Computed values

Compound & Case & Theory & Remark & Theoretical intrinsic coercivity from the steepest slope of the polarization-reversal path, forward [MV/cm] & E$_{c}$,int from the path's maximum slope, backward direction [MV/cm] \\
\hline
vacancy-compensated Ca-doped Pca2₁ HfO$_{2}$, Ca on 3.12% of cation sites and vacancies on 1.56% of O sites & film orientation (111), biaxial strain 0%, one Hf$_{31}$CaO$_{63}$ SQS, switching path: uniform, via tetragonal & PBEsol & the same calculation in r2SCAN+rVV10 missed its lab check; real films switch at far lower fields & 14.7 & 12.2 \\
polar orthorhombic (Pca21) HfO2 with Al on 6.25% of the cation sites, compensating vacancies on 1.56% of the O sites and uncompensated vacancies on 1.56% of the O sites & stress-free, one quasi-random Hf30Al2O62 cell, uniform polarization reversal through the tetragonal structure & PBEsol & the same calculation in r2SCAN+rVV10 missed its lab check; the tetragonal structure is distorted; real films switch at far lower fields & 15.3 & 8.1 \\
GaN (wurtzite), Nd content 16.7% of cation sites & stress-free, one Ga$_{40}$Nd$_{8}$N$_{48}$ SQS, homogeneous ferroelectric reversal along the path through the layered-hexagonal nonpolar reference & LDA & the same calculation in r2SCAN+rVV10 missed its lab check; real films switch at far lower fields & 31.5 & 31.3 \\
ZnO (wurtzite), In content 4.17% of cation sites, compensating cation vacancies 2.08% of cation sites & stress-free, one Zn$_{45}$In$_{2}$O$_{48}$ SQS, homogeneous ferroelectric reversal along the path through the layered-hexagonal nonpolar reference & PBEsol & the same calculation in r2SCAN+rVV10 missed its lab check; real films switch at far lower fields & 15.2 & 16.0 \\
cerium-doped ZrO$_{2}$ in the polar Pca2_1 phase, Ce on 6.25% of cation sites & film orientation (001), biaxial strain -1%, one Zr$_{30}$Ce$_{2}$O$_{64}$ SQS, switching path: uniform, via tetragonal & r2SCAN & the same calculation in r2SCAN+rVV10 missed its lab check; real films switch at far lower fields & 8.8 & 8.4 \\
La,Gd-codoped polar orthorhombic (Pca2_1) ZrO$_{2}$ with La on 3.12% and Gd on 3.12% of the cation sites and compensating vacancies on 1.56% of the O sites & zero external stress, single Zr$_{30}$LaGdO$_{63}$ SQS cell, concerted ferroelectric switching by O migration across the cation layers via Pbcm & r2SCAN+rVV10 & this method missed its lab check; real films switch at far lower fields & 14.0 & 14.5 \\
Al$_{0.75}$Sc$_{0.25}$N (wurtzite), Ga content 16.7% of cation sites & (0001) thin film, in-plane biaxial strain +2%, one Al$_{28}$Sc$_{12}$Ga$_{8}$N$_{48}$ quasirandom supercell, homogeneous ferroelectric switching along the path through the planar h-BN-like configuration & PBEsol & the same calculation in r2SCAN+rVV10 missed its lab check; real films switch at far lower fields & 18.1 & 17.8 \\
vacancy-compensated Cd-doped Pca2₁ ZrO$_{2}$, Cd on 6.25% of cation sites and vacancies on 3.12% of O sites & no applied stress, Zr$_{30}$Cd$_{2}$O$_{62}$ quasirandom supercell (one configuration), homogeneous reversal via polar-spacer layer interchange & LDA & the same calculation in r2SCAN+rVV10 missed its lab check; real films switch at far lower fields & 10.2 & 5.0 \\
polar orthorhombic (Pca21) HfO2 with Al on 6.25% of the cation sites and compensating vacancies on 1.56% of the O sites & (111) film at -1% biaxial strain, one quasi-random Hf30Al2O63 cell, uniform polarization reversal through the tetragonal structure & PBEsol & the same calculation in r2SCAN+rVV10 missed its lab check; the tetragonal structure is distorted; real films switch at far lower fields & 7.9 & 5.2 \\
titanium-doped HfO$_{2}$ in the polar Pca2_1 phase, Ti on 6.25% of cation sites & film orientation (001), biaxial strain -3%, one Hf$_{30}$Ti$_{2}$O$_{64}$ SQS, switching path: uniform, via tetragonal & r2SCAN+rVV10 & this method missed its lab check; the tetragonal structure is no minimum here, so the path may pass by others; real films switch at far lower fields & 21.9 & 22.1 \\
germanium-doped Hf$_{0.5}$Zr$_{0.5}$O$_{2}$ in the polar Pca2_1 phase, Ge on 3.12% of cation sites & zero stress, single Zr$_{16}$Hf$_{15}$GeO$_{64}$ SQS, homogeneous polarization switching via the tetragonal phase & r2SCAN & the same calculation in r2SCAN+rVV10 missed its lab check; real films switch at far lower fields & 11.0 & 10.1 \\
polar orthorhombic (Pca21) Hf0.5Zr0.5O2 with Gd on 12.5% of the cation sites, Si on 6.25% of the cation sites and compensating vacancies on 3.12% of the O sites & stress-free, one quasi-random Hf13Zr13Gd4Si2O62 cell, uniform polarization reversal with oxygen crossing the cation planes, through Pbcm & r2SCAN+rVV10 & this method missed its lab check; a more distorted form of the stress-free polar phase is lower; real films switch at far lower fields & 19.4 & 28.1 \\
cerium-doped HfO$_{2}$ in the polar Pca2_1 phase, Ce on 25% of cation sites & zero stress, single Hf$_{24}$Ce$_{8}$O$_{64}$ SQS, homogeneous polarization switching via the tetragonal phase & r2SCAN & the same calculation in r2SCAN+rVV10 missed its lab check; the tetragonal structure is distorted; real films switch at far lower fields & 8.9 & 7.8 \\
wurtzite-type GaN with scandium on 50% of the cation sites, segregated to every second (0001) plane & unstressed, Ga$_{24}$Sc$_{24}$N$_{48}$ simulation cell, collective (uniform) polarization switching through a layered hexagonal intermediate structure & r2SCAN+rVV10 & this method missed its lab check; real films switch at far lower fields & 14.5 & 14.5 \\
AlN (wurtzite), Lu content 8.33% of cation sites & (0001) thin film, in-plane biaxial strain 0%, one Al$_{44}$Lu$_{4}$N$_{48}$ quasirandom supercell, homogeneous ferroelectric switching along the path through the planar h-BN-like configuration & LDA & the same calculation in r2SCAN+rVV10 missed its lab check; real films switch at far lower fields & 33.9 & 34.0 \\
cerium-doped Hf$_{0.5}$Zr$_{0.5}$O$_{2}$ in the polar Pca2_1 phase, Ce on 6.25% of cation sites & film orientation (001), biaxial strain +2%, one Hf$_{15}$Zr$_{15}$Ce$_{2}$O$_{64}$ SQS, switching path: uniform, via tetragonal & r2SCAN+rVV10 & this method missed its lab check; the tetragonal structure is no minimum here, so the path may pass by others; real films switch at far lower fields & 10.3 & 11.1 \\
Al$_{0.67}$Sc$_{0.33}$N (wurtzite), Y content 4.17% of cation sites & stress-free, one Al$_{30}$Sc$_{16}$Y$_{2}$N$_{48}$ SQS, homogeneous ferroelectric reversal along the path through the layered-hexagonal nonpolar reference & PBEsol & the same calculation in r2SCAN+rVV10 missed its lab check; real films switch at far lower fields & 8.7 & 9.3 \\
AlN (wurtzite), Sc content 33.3% of cation sites & (0001) thin film, in-plane biaxial strain -3%, one Al$_{32}$Sc$_{16}$N$_{48}$ quasirandom supercell, homogeneous ferroelectric switching along the path through the planar h-BN-like configuration & r2SCAN & the same calculation in r2SCAN+rVV10 missed its lab check; real films switch at far lower fields & 36.5 & 36.5 \\
ZnO (wurtzite), Mg content 33.3% of cation sites & (0001) thin film, in-plane biaxial strain +3%, one Zn$_{32}$Mg$_{16}$O$_{48}$ quasirandom supercell, homogeneous ferroelectric switching along the path through the planar h-BN-like configuration & PBEsol & the same calculation in r2SCAN+rVV10 missed its lab check; real films switch at far lower fields & 9.7 & 9.7 \\
titanium-doped HfO$_{2}$ in the polar Pca2_1 phase, Ti on 6.25% of cation sites & zero external stress, single Hf$_{30}$Ti$_{2}$O$_{64}$ SQS cell, concerted ferroelectric switching by O migration across the cation layers via Pbcm & r2SCAN+rVV10 & this method missed its lab check; real films switch at far lower fields & 16.7 & 16.7 \\
polar o-HfO$_{2}$ co-doped with cation-site Y (6.25%) and anion-site F (3.12%) & zero stress, single Hf$_{30}$Y$_{2}$O$_{62}$F$_{2}$ SQS, homogeneous polarization switching via the tetragonal phase & r2SCAN & the same calculation in r2SCAN+rVV10 missed its lab check; the tetragonal structure is distorted; real films switch at far lower fields & 17.6 & 15.9 \\
ZrO$_{2}$:(Lu,Nb) in the polar Pca2₁ phase, on 6.25% and 6.25% of cation sites respectively & zero stress, single Zr$_{28}$Lu$_{2}$Nb$_{2}$O$_{64}$ SQS, homogeneous polarization switching via the tetragonal phase & LDA & the same calculation in r2SCAN+rVV10 missed its lab check; real films switch at far lower fields & 10.2 & 10.5 \\
GaN (wurtzite), B content 16.7% of cation sites & (0001) thin film, in-plane biaxial strain 0%, one Ga$_{40}$B$_{8}$N$_{48}$ quasirandom supercell, homogeneous ferroelectric switching along the path through the planar h-BN-like configuration & r2SCAN & the same calculation in r2SCAN+rVV10 missed its lab check; real films switch at far lower fields & 37.0 & 35.5 \\
wurtzite Al0.67Sc0.33N with Y on 2.08% of the cation sites & stress-free, one quasi-random Al31Sc16YN48 cell, uniform polarization reversal through the layered hexagonal structure & PBEsol & the same calculation in r2SCAN+rVV10 missed its lab check; real films switch at far lower fields & 8.9 & 9.3 \\